Relaxed structures from a DFT study of an Al vacancy near the interface of SiO2 on the polar faces of Al0.25Ga0.75N

They can include metastable forms and reference structures, such as a clean host or a free molecule. Learned potentials proposed many of the starting structures, and made any amorphous part.

A periodic cell (Al19Ga59H6N75O73Si33, charge +1), relaxed in r2SCAN:
265
Lattice="11.4786 0 0 -0.4415 11.4701 0 0.8757 -0.6175 24.9292" pbc="T T T"
N 2.288 8.834 0.397
N 8.478 7.164 0.464
N 9.383 4.144 0.646
N 0.106 6.425 0.608
N 5.421 7.926 0.647
N 4.619 11.059 0.563
N 6.229 4.887 0.725
N 3.288 5.706 0.68
N 1.036 3.389 0.839
N 10.748 9.556 0.822
N 7.78 10.322 0.821
N 1.87 0.402 0.857
N 10.367 1.13 0.912
N 7.211 1.897 0.854
N 4.117 2.696 0.963
Ga 1.861 7.011 1.12
Ga 4.096 9.289 1.143
Ga 8.023 5.398 1.23
Ga 10.274 7.7 1.189
Al 1.043 10.055 1.236
Ga 6.788 0.076 1.324
Ga 3.737 0.839 1.276
Ga 11.132 4.691 1.288
Al 5.016 6.178 1.325
Ga 7.225 8.51 1.267
Al 0.585 1.65 1.435
Ga 9.003 2.386 1.379
Ga 2.777 3.984 1.414
Al 9.482 10.851 1.407
Ga 5.906 3.167 1.482
N 1.883 6.999 3.065
N 11.147 4.667 3.229
N 8.018 5.448 3.229
N 10.261 7.723 3.16
N 7.186 8.491 3.216
N 4.121 9.213 3.185
N 1.115 9.964 3.196
N 6.769 0.082 3.286
N 3.72 0.856 3.274
N 0.631 1.638 3.308
N 8.961 2.396 3.329
N 4.992 6.242 3.253
N 9.455 10.795 3.287
N 5.898 3.21 3.403
N 2.805 4.046 3.402
Al 3.191 5.856 3.715
Al 2.382 8.669 3.666
Ga 1.948 0.316 3.842
Al 5.482 8.006 3.835
Ga 10.775 9.48 3.821
Ga 10.316 1.124 3.9
Ga 4.118 2.66 3.917
Ga 1.005 3.447 3.901
Ga 9.379 4.204 3.909
Al 6.301 4.984 3.901
Ga 0.118 6.464 3.879
Ga 8.528 7.219 3.879
Ga 7.671 10.275 3.887
Ga 4.569 11.013 3.88
Ga 7.201 1.871 3.952
N 3.311 6.793 5.507
N 3.005 8.015 5.501
N 1.944 0.331 5.809
N 10.306 1.108 5.845
N 0.966 3.429 5.844
N 6.274 4.992 5.806
N 0.063 6.384 5.758
N 8.555 7.245 5.832
N 5.619 8.077 5.758
N 10.762 9.501 5.782
N 7.162 1.838 5.892
N 4.116 2.617 5.868
N 9.41 4.178 5.857
N 7.639 10.338 5.853
N 4.59 10.963 5.862
Al 11.162 4.734 6.432
Ga 10.374 7.677 6.444
Al 6.773 0.09 6.485
Ga 3.719 0.774 6.501
Ga 0.555 1.63 6.482
Ga 8.958 2.394 6.46
Ga 5.902 3.2 6.503
Ga 8.1 5.47 6.506
Ga 7.312 8.532 6.522
Al 4.358 9.213 6.5
Ga 9.399 10.795 6.455
Ga 2.674 3.603 6.57
Ga 5.151 6.375 6.559
Ga 0.763 10.267 6.604
N 11.185 4.645 8.317
N 6.774 0.102 8.378
N 3.693 0.875 8.437
N 0.671 1.576 8.413
N 8.989 2.369 8.376
N 5.883 3.227 8.446
N 2.834 3.888 8.394
N 10.292 7.775 8.394
N 4.221 9.227 8.359
N 1.074 10.108 8.439
N 9.469 10.763 8.387
N 8.054 5.442 8.458
N 5.108 6.257 8.497
N 7.168 8.49 8.478
N 1.956 6.933 8.798
Ga 0.106 6.442 8.935
Ga 2.417 8.764 8.913
Ga 10.318 1.096 9.006
Ga 7.228 1.902 9.046
Al 4.162 2.654 8.986
Ga 9.429 4.157 9.031
Ga 3.338 5.657 9.048
Ga 7.684 10.286 9.037
Al 1.985 0.393 9.113
Ga 1.004 3.404 9.082
Ga 8.546 7.235 9.127
Ga 10.768 9.504 9.144
Ga 4.589 11.042 9.073
Al 6.359 4.946 9.159
Al 5.463 8.014 9.203
N 4.106 2.726 10.8
Al 1.903 6.965 10.828
N 2.398 8.768 10.85
N 10.324 1.12 10.899
N 9.447 4.1 10.936
N 11.594 6.487 10.885
N 7.722 10.297 10.943
N 2.015 0.409 11.033
N 7.273 1.917 10.988
N 1.005 3.321 10.998
N 3.256 5.691 11.031
N 4.56 11.033 11.04
N 6.337 4.933 11.105
N 8.549 7.244 11.06
N 10.853 9.584 11.112
N 5.362 8.084 11.161
Ga 6.821 0.116 11.55
Ga 3.836 1.016 11.58
Al 0.571 1.554 11.598
Al 9.042 2.375 11.58
Ga 5.84 3.09 11.602
Ga 11.211 4.702 11.551
Ga 1.216 10.054 11.629
Ga 9.46 10.833 11.599
Ga 2.765 3.916 11.69
Ga 8.18 5.408 11.681
Ga 7.24 8.536 11.711
Al 3.953 9.343 11.692
Ga 4.972 6.209 11.833
Ga 10.363 7.717 11.788
O 5.074 1.964 13.047
O 2.689 9.779 13.137
O 11.729 0.949 13.204
H 2.785 3.699 13.197
O 6.968 -0.052 13.317
O 9.326 2.126 13.269
O 11.392 5.08 13.303
H 10.486 7.883 13.303
O 8.699 5.239 13.394
O 7.533 8.917 13.475
O 5.014 6.041 13.654
O 9.108 11.032 13.745
Si 10.314 1.082 13.989
Si 7.515 10.409 14.066
Si 10.085 5.211 14.218
O 3.291 7.707 14.642
Si 5.209 2.271 14.666
Si 3.019 9.286 14.706
O 6.389 3.408 14.777
O 4.417 10.046 14.921
Si 4.15 6.365 14.98
O 3.731 2.71 15.153
O 10.103 6.535 15.19
O 10.135 3.983 15.262
O 3.011 5.229 15.255
O 10.639 1.449 15.523
O 5.624 1.019 15.581
O 6.939 10.481 15.585
O 1.154 3.244 15.702
Si 2.693 3.75 15.834
O 1.898 9.566 15.836
O 7.76 5.579 15.909
Si 5.389 10.919 15.873
Si 11.072 2.95 16.043
Si 7.125 4.066 16.082
O 5.052 6.594 16.349
Si 8.955 6.659 16.304
O 8.643 8.258 16.533
O 10.919 9.662 16.648
O 8.128 2.995 16.767
O 5.918 4.271 17.15
Si 0.966 9.403 17.168
O 2.989 3.773 17.402
Si 9.476 9.389 17.361
O 4.89 10.575 17.361
O 10.627 3.054 17.607
O 8.614 10.738 17.65
Si 5.589 5.769 17.673
O 9.472 6.174 17.763
O 1.071 7.94 17.907
Si 9.068 2.96 18.101
O 1.426 10.543 18.249
O 6.92 6.279 18.503
O 4.387 5.644 18.737
Si 3.132 4.614 18.751
Si 5.373 -0.441 18.911
O 8.892 1.583 18.907
Si 8.427 5.775 18.937
O 9.893 8.908 18.859
Si 8.474 0.035 18.979
O 1.824 5.543 18.96
O 4.482 0.905 19.125
O 8.576 4.163 19.089
O 6.898 -0.053 19.183
Si 1.381 7.067 19.263
Si 1.675 -0.359 19.768
O 3.388 3.448 19.83
O 4.451 9.738 19.788
O 2.088 1.191 19.971
O 2.6 7.819 20.013
Si 3.571 1.867 20.08
Si 9.957 9.839 20.195
O 11.183 10.882 20.203
O 8.9 6.498 20.303
O 11.582 6.88 20.267
O 8.648 10.764 20.288
Si 3.264 9.119 20.699
O 2.144 10.28 20.817
Si 10.195 7.125 21.047
O 10.06 8.714 21.335
O 4.312 1.896 21.518
O 5.78 -0.25 22.058
O 3.645 8.68 22.229
Si 5.236 1.157 22.586
O 10.128 6.452 22.564
O 6.147 8.633 23.128
O 5.343 4.16 23.191
O 11.473 4.218 23.219
O 1.546 7.307 23.198
O 8.766 4.09 23.345
O 2.738 4.704 23.312
O 6.433 1.917 23.386
O 10.159 1.882 23.367
O 7.401 6.241 23.359
O 8.208 -0.566 23.547
O 1.547 0.894 23.499
O 4.687 6.59 23.502
Si 2.676 8.387 23.504
Ga 6.026 10.372 23.479
Ga 1.145 5.557 23.585
O 8.725 8.319 23.556
O 10.347 10.335 23.611
O 4.132 0.633 23.742
Ga 7.012 3.701 23.691
Si 8.957 6.732 23.65
O 1.969 9.863 23.658
Ga 11.276 0.585 23.849
Si 10.19 3.435 23.752
Si 4.199 5.058 23.794
Si 6.154 7.225 23.79
Si 2.707 -0.06 24.017
Si 8.867 9.849 23.974
H 1.961 2.753 24.742
H 11.571 9.044 24.73
H 8.045 1.255 24.756
H 5.082 2.132 24.876

A periodic cell (Al19Ga59H6N75O73Si33, charge +1), relaxed in r2SCAN:
265
Lattice="11.4786 0 0 -0.4415 11.4701 0 0.8757 -0.6175 24.9292" pbc="T T T"
N 8.45 7.197 0.49
N 2.259 8.86 0.465
N 4.584 11.09 0.596
N 9.366 4.185 0.719
N 0.113 6.478 0.731
N 5.38 7.942 0.711
N 6.186 4.927 0.789
N 3.233 5.761 0.786
N 10.719 9.589 0.838
N 7.748 10.341 0.839
N 1.846 0.45 0.873
N 10.341 1.157 0.936
N 7.183 1.931 0.875
N 1 3.44 0.906
N 4.079 2.74 0.996
Ga 10.242 7.743 1.228
Ga 4.056 9.324 1.222
Ga 6.759 0.104 1.344
Ga 3.709 0.878 1.315
Ga 7.982 5.433 1.26
Ga 1.852 7.073 1.32
Ga 7.178 8.535 1.304
Al 1.016 10.099 1.275
Ga 8.975 2.41 1.405
Ga 11.11 4.744 1.376
Al 4.96 6.201 1.425
Al 9.45 10.877 1.426
Al 0.559 1.686 1.463
Ga 5.87 3.193 1.516
Ga 2.747 4.026 1.5
N 10.208 7.757 3.204
N 4.077 9.249 3.215
N 1.064 10.022 3.187
N 6.748 0.108 3.299
N 3.698 0.887 3.3
N 0.597 1.681 3.332
N 11.123 4.733 3.34
N 7.976 5.469 3.259
N 1.871 7.058 3.347
N 7.113 8.506 3.259
N 9.413 10.819 3.304
N 8.94 2.42 3.355
N 5.874 3.226 3.436
N 4.919 6.243 3.355
N 2.775 4.065 3.458
Ga 10.757 9.528 3.84
Ga 1.921 0.352 3.876
Ga 10.296 1.141 3.92
Ga 9.333 4.224 3.916
Al 6.263 4.998 3.94
Ga 8.459 7.246 3.885
Al 5.383 8.02 3.879
Al 2.348 8.817 3.92
Ga 7.634 10.293 3.903
Ga 4.547 11.04 3.914
Ga 7.178 1.886 3.966
Ga 4.091 2.679 3.962
Ga 0.989 3.465 3.954
Al 3.155 5.841 3.987
Ga 0.053 6.537 3.989
N 1.919 0.382 5.826
N 6.278 4.985 5.843
N 8.493 7.242 5.84
N 5.414 8.035 5.799
N 2.484 8.958 5.761
N 10.783 9.478 5.79
N 10.311 1.105 5.863
N 7.178 1.852 5.91
N 4.098 2.68 5.909
N 0.972 3.487 5.893
N 9.389 4.194 5.872
N 7.626 10.317 5.868
N 4.631 11.054 5.886
N 3.13 5.897 6.079
Ga 10.361 7.636 6.323
Al 11.103 4.65 6.442
Al 4.157 9.299 6.432
Ga 1.072 10.02 6.412
Ga 9.445 10.75 6.429
Al 6.781 0.099 6.485
Ga 3.695 0.831 6.471
Ga 0.596 1.618 6.472
Ga 8.963 2.37 6.457
Ga 5.894 3.189 6.509
Ga 2.74 3.885 6.534
Ga 8.06 5.469 6.511
Ga 7.192 8.523 6.493
Ga 5.078 6.301 6.599
N 2.136 6.656 6.683
N 2.145 6.782 8.04
N 11.22 4.649 8.307
N 10.342 7.733 8.317
N 6.793 0.089 8.386
N 3.699 0.855 8.433
N 0.673 1.557 8.416
N 9.005 2.361 8.378
N 2.842 3.866 8.438
N 4.231 9.2 8.357
N 1.096 10.059 8.396
N 9.471 10.742 8.368
N 5.895 3.207 8.464
N 8.077 5.421 8.466
N 7.179 8.467 8.462
N 5.153 6.226 8.558
Ga 2.435 8.768 8.836
Ga 0.131 6.433 8.877
Al 1.985 0.341 9.041
Ga 10.334 1.071 8.972
Ga 7.239 1.883 9.039
Al 4.162 2.622 8.967
Ga 9.439 4.138 9.015
Ga 10.809 9.506 9.028
Ga 7.697 10.267 9.002
Ga 4.596 11.026 9.028
Ga 1.054 3.352 9.06
Ga 3.412 5.592 9.075
Ga 8.565 7.221 9.07
Al 6.39 4.913 9.167
Al 5.481 7.998 9.178
N 4.127 2.691 10.798
N 0.238 6.45 10.78
N 2.404 8.616 10.768
N 10.337 1.085 10.874
N 9.482 4.072 10.92
N 7.737 10.262 10.918
N 2.029 0.349 10.99
N 7.293 1.884 10.986
N 1.029 3.268 10.995
N 3.254 5.683 11.025
N 8.599 7.218 11.017
N 10.866 9.543 11.034
N 4.567 10.986 11.014
N 6.37 4.895 11.115
Al 1.929 6.908 11.232
N 5.393 8.049 11.153
Ga 6.833 0.077 11.529
Ga 3.844 0.962 11.529
Ga 11.242 4.64 11.506
Ga 1.218 10.002 11.541
Ga 9.476 10.799 11.539
Al 0.583 1.489 11.569
Al 9.062 2.334 11.561
Ga 5.863 3.044 11.61
Al 3.98 9.291 11.63
Ga 2.788 3.843 11.672
Ga 8.216 5.384 11.657
Ga 10.389 7.716 11.699
Ga 7.277 8.514 11.685
Ga 5.042 6.186 11.817
O 5.103 1.927 13.039
O 2.669 9.67 13.044
O 11.739 0.887 13.176
O 9.351 2.093 13.248
H 2.826 3.767 13.189
O 11.453 5.193 13.215
H 10.674 7.802 13.202
O 6.972 -0.117 13.294
O 8.764 5.247 13.359
O 7.579 8.866 13.453
O 5.033 5.993 13.63
O 9.11 10.996 13.756
Si 10.327 1.037 13.97
Si 7.525 10.358 14.055
Si 10.154 5.243 14.172
O 3.321 7.677 14.563
Si 3.007 9.251 14.65
Si 5.248 2.249 14.651
O 6.422 3.397 14.734
O 4.362 10.081 14.863
Si 4.171 6.337 14.954
O 3.777 2.702 15.144
O 10.237 3.984 15.17
O 3.022 5.213 15.222
O 10.148 6.549 15.16
O 10.664 1.435 15.495
O 5.669 1.003 15.573
O 6.904 10.402 15.56
O 1.202 3.199 15.664
Si 2.727 3.731 15.817
O 7.79 5.587 15.846
O 1.89 9.496 15.786
Si 5.369 10.89 15.849
Si 11.113 2.933 15.998
Si 7.156 4.076 16.03
O 5.061 6.587 16.319
Si 8.981 6.663 16.262
O 8.662 8.258 16.482
O 10.94 9.647 16.631
O 8.178 3.018 16.698
O 5.948 4.272 17.1
Si 0.983 9.375 17.151
Si 9.488 9.383 17.329
O 4.852 10.538 17.332
O 3 3.783 17.383
O 10.653 3.063 17.555
Si 5.608 5.76 17.646
O 8.63 10.738 17.593
O 9.491 6.172 17.72
O 1.08 7.922 17.908
Si 9.093 2.964 18.049
O 1.467 10.524 18.21
O 6.942 6.275 18.459
Si 3.145 4.61 18.742
O 4.409 5.631 18.71
O 8.89 1.582 18.836
O 9.874 8.894 18.828
Si 8.48 0.031 18.922
Si 8.45 5.775 18.901
Si 4.928 11.001 18.887
O 8.598 4.161 19.039
O 1.839 5.537 18.966
O 6.905 -0.085 19.112
O 4.499 0.888 19.104
Si 1.387 7.058 19.277
Si 1.694 -0.377 19.733
O 3.403 3.433 19.803
O 4.455 9.728 19.795
O 2.105 1.174 19.937
O 2.611 7.808 20.016
Si 3.589 1.852 20.063
O 11.193 10.864 20.133
Si 9.956 9.835 20.159
O 8.658 10.778 20.237
O 8.912 6.493 20.267
O 11.582 6.88 20.275
Si 3.267 9.109 20.717
O 2.14 10.266 20.8
Si 10.185 7.126 21.049
O 10.049 8.722 21.309
O 4.33 1.901 21.496
O 5.751 -0.243 22.099
O 3.622 8.666 22.25
Si 5.231 1.184 22.602
O 10.073 6.467 22.562
O 6.111 8.649 23.196
O 5.281 4.166 23.324
O 11.445 4.303 23.314
O 1.515 7.344 23.259
O 10.157 1.942 23.415
O 6.441 1.955 23.373
O 8.743 4.138 23.432
O 2.702 4.716 23.401
O 7.358 6.267 23.405
O 1.521 0.914 23.51
Ga 5.986 10.392 23.534
O 8.172 -0.544 23.57
O 4.641 6.611 23.567
O 8.709 8.345 23.557
Si 2.671 8.404 23.556
O 10.309 10.373 23.619
Ga 1.146 5.607 23.701
Si 8.921 6.756 23.67
O 1.997 9.898 23.68
O 4.109 0.704 23.755
Si 10.175 3.488 23.826
Ga 6.978 3.737 23.754
Ga 11.254 0.617 23.878
Si 4.149 5.093 23.905
Si 6.11 7.242 23.861
Si 2.697 -0.016 24.04
Si 8.835 9.873 23.991
H 11.539 9.06 24.745
H 8.015 1.291 24.778
H 1.926 2.839 24.809
H 5.009 2.19 24.909

A periodic cell (Al19Ga59H6N75O73Si33, charge -1, net moment 2 μB), relaxed in r2SCAN:
265
Lattice="11.4786 0 0 -0.4415 11.4701 0 0.8757 -0.6175 24.9292" pbc="T T T"
N 2.275 8.829 0.436
N 8.481 7.169 0.491
N 4.602 11.052 0.564
N 9.39 4.151 0.684
N 6.222 4.884 0.734
N 3.271 5.717 0.717
N 0.14 6.438 0.704
N 5.409 7.924 0.661
N 1.856 0.408 0.846
N 7.201 1.895 0.85
N 1.003 3.391 0.847
N 10.729 9.547 0.836
N 7.763 10.318 0.819
N 10.354 1.121 0.911
N 4.111 2.686 0.939
Ga 4.074 9.288 1.207
Ga 6.769 0.075 1.34
Ga 3.721 0.835 1.303
Ga 8.011 5.398 1.25
Ga 1.889 7.026 1.295
Ga 10.281 7.696 1.267
Ga 7.2 8.51 1.297
Al 1.027 10.058 1.275
Al 0.571 1.646 1.448
Ga 8.991 2.38 1.391
Ga 2.764 3.965 1.412
Ga 11.136 4.705 1.373
Al 5.003 6.17 1.361
Al 9.463 10.844 1.423
Ga 5.887 3.16 1.492
N 8.005 5.441 3.229
N 10.266 7.701 3.243
N 7.136 8.482 3.237
N 4.092 9.217 3.183
N 1.073 9.979 3.172
N 6.749 0.081 3.283
N 3.702 0.843 3.27
N 0.601 1.632 3.305
N 8.946 2.392 3.327
N 2.785 3.99 3.339
N 11.15 4.7 3.316
N 4.988 6.218 3.253
N 1.94 7.01 3.279
N 9.416 10.79 3.29
N 5.883 3.2 3.401
Ga 10.764 9.501 3.847
Ga 1.925 0.309 3.876
Ga 10.299 1.115 3.917
Ga 4.094 2.644 3.937
Ga 1.012 3.421 3.928
Ga 9.358 4.197 3.909
Al 6.288 4.972 3.914
Al 3.234 5.755 3.874
Ga 8.484 7.216 3.88
Al 5.397 7.987 3.851
Al 2.365 8.765 3.916
Ga 7.637 10.269 3.906
Ga 4.546 11.004 3.914
Ga 7.182 1.863 3.957
Ga 0.169 6.482 4.027
N 3.401 5.576 5.745
N 2.449 8.929 5.737
N 1.901 0.351 5.815
N 9.354 4.153 5.845
N 6.303 4.963 5.809
N 8.429 7.245 5.824
N 5.389 8.03 5.76
N 10.74 9.523 5.786
N 10.284 1.106 5.85
N 7.153 1.83 5.89
N 4.088 2.63 5.875
N 0.964 3.416 5.851
N 7.601 10.309 5.862
N 4.608 11.025 5.872
N -0.038 6.372 5.979
Al 11.09 4.598 6.395
Ga 10.195 7.776 6.391
Al 4.104 9.26 6.422
Ga 1.058 9.986 6.413
Ga 9.409 10.777 6.435
Al 6.747 0.086 6.476
Ga 3.674 0.812 6.458
Ga 0.585 1.603 6.457
Ga 8.931 2.365 6.452
Ga 5.865 3.181 6.481
Ga 2.731 3.919 6.462
Ga 8.056 5.454 6.503
Ga 5.021 6.273 6.519
Ga 7.127 8.515 6.491
Ga 0.245 6.461 8.169
N 11.168 4.611 8.291
N 4.191 9.223 8.344
N 6.752 0.102 8.373
N 3.657 0.864 8.425
N 0.625 1.569 8.401
N 8.959 2.377 8.371
N 5.849 3.219 8.441
N 2.799 3.881 8.384
N 10.278 7.752 8.368
N 1.041 10.08 8.391
N 9.422 10.756 8.374
N 8.031 5.433 8.458
N 5.073 6.238 8.498
N 7.131 8.468 8.459
N 1.914 6.916 8.842
Al 4.107 2.649 8.941
Ga 2.39 8.783 8.869
Al 1.928 0.352 9
Ga 10.29 1.093 8.96
Ga 7.194 1.9 9.022
Ga 1.017 3.383 9.024
Ga 9.412 4.168 9.007
Ga 10.764 9.505 9.034
Ga 7.643 10.272 8.994
Ga 4.556 11.022 9.014
Al 6.324 4.94 9.138
Ga 3.325 5.608 9.053
Ga 8.532 7.223 9.093
Al 5.415 8.003 9.156
N 4.072 2.708 10.787
Al 1.865 6.959 10.79
N 2.363 8.754 10.838
N 10.283 1.12 10.868
N 9.407 4.095 10.922
N 7.666 10.29 10.913
N 1.947 0.384 10.956
N 7.243 1.909 10.968
N 0.981 3.31 10.966
N 3.215 5.688 11.043
N 8.502 7.243 11.036
N 10.78 9.573 11.04
N 4.524 11.016 11.009
N 6.308 4.925 11.1
N 11.568 6.511 11.075
N 5.324 8.074 11.144
Ga 3.757 0.964 11.42
Ga 6.769 0.115 11.523
Al 0.535 1.546 11.535
Al 9 2.362 11.548
Ga 11.171 4.646 11.488
Ga 1.129 10.035 11.459
Ga 9.406 10.834 11.508
Ga 5.81 3.078 11.588
Ga 2.734 3.898 11.679
Ga 8.147 5.409 11.662
Ga 7.186 8.537 11.677
Al 3.92 9.33 11.687
Ga 4.945 6.21 11.811
Ga 10.261 7.777 11.767
O 5.156 2.037 13.066
O 11.722 0.994 13.166
O 9.301 2.144 13.246
H 2.752 3.672 13.189
O 11.412 5.13 13.233
O 2.82 9.704 13.163
O 6.947 -0.077 13.293
H 10.393 7.945 13.287
O 8.722 5.29 13.377
O 7.542 8.913 13.444
O 5.033 6.077 13.645
O 9.107 11.047 13.71
Si 10.305 1.097 13.94
Si 7.529 10.409 14.024
Si 10.114 5.251 14.178
Si 5.285 2.295 14.668
Si 3.09 9.283 14.735
O 6.443 3.453 14.821
O 3.342 7.703 14.792
Si 4.207 6.354 14.999
O 4.461 10.06 15.024
O 3.805 2.698 15.192
O 10.217 4.01 15.208
O 10.149 6.556 15.18
O 3.067 5.213 15.252
O 10.648 1.465 15.48
O 5.718 1.046 15.592
O 7.01 10.492 15.565
O 1.215 3.22 15.674
Si 2.749 3.737 15.829
O 1.918 9.587 15.827
O 7.83 5.578 15.94
Si 5.474 10.947 15.9
Si 11.124 2.951 15.992
Si 7.196 4.066 16.119
Si 9.016 6.672 16.311
O 5.14 6.532 16.359
O 8.688 8.266 16.544
O 10.944 9.697 16.679
O 8.218 2.989 16.763
O 6.023 4.241 17.231
Si 1.004 9.425 17.167
O 3.012 3.791 17.405
Si 9.5 9.405 17.383
O 5.047 10.615 17.414
O 10.705 3.064 17.568
Si 5.662 5.747 17.705
O 8.611 10.736 17.687
O 9.547 6.195 17.769
O 1.096 7.964 17.92
Si 9.159 2.961 18.093
O 1.481 10.561 18.245
O 6.99 6.28 18.528
Si 3.172 4.63 18.753
O 4.444 5.641 18.752
O 8.993 1.591 18.913
Si 8.505 5.783 18.944
O 9.913 8.914 18.878
Si 5.446 -0.412 18.963
Si 8.524 0.057 19.025
O 1.876 5.576 18.96
O 4.515 0.914 19.127
O 8.671 4.169 19.076
O 6.953 0.024 19.289
Si 1.423 7.095 19.277
Si 1.729 -0.348 19.767
O 3.416 3.461 19.829
O 4.51 9.754 19.817
O 2.12 1.209 19.961
O 2.647 7.854 20.007
Si 3.606 1.88 20.084
Si 10.008 9.839 20.216
O 11.238 10.877 20.193
O 8.966 6.498 20.311
O 11.632 6.888 20.287
O 8.711 10.78 20.322
Si 3.315 9.137 20.732
O 2.203 10.31 20.82
Si 10.248 7.123 21.085
O 10.121 8.716 21.35
O 4.355 1.91 21.508
O 5.775 -0.265 22.08
O 3.654 8.669 22.256
Si 5.248 1.153 22.597
O 10.139 6.454 22.589
O 6.162 8.621 23.125
O 5.333 4.162 23.245
O 1.552 7.303 23.219
O 11.482 4.259 23.277
O 2.742 4.701 23.334
O 6.453 1.925 23.364
O 10.188 1.91 23.373
O 8.778 4.097 23.374
O 7.408 6.245 23.38
O 8.191 -0.575 23.537
O 1.537 0.873 23.47
O 4.685 6.593 23.516
O 8.742 8.32 23.548
Ga 6.005 10.354 23.518
Si 2.686 8.376 23.55
O 10.326 10.347 23.594
O 4.116 0.649 23.721
Ga 7.014 3.711 23.727
Ga 1.178 5.568 23.688
Si 8.964 6.736 23.68
O 1.983 9.858 23.652
Si 10.206 3.454 23.797
Si 4.191 5.07 23.847
Si 6.152 7.225 23.818
Ga 11.273 0.586 23.868
Si 2.702 -0.061 24.019
Si 8.855 9.851 23.98
H 11.545 9.001 24.743
H 8.033 1.25 24.754
H 1.892 2.775 24.75
H 5.079 2.113 24.856
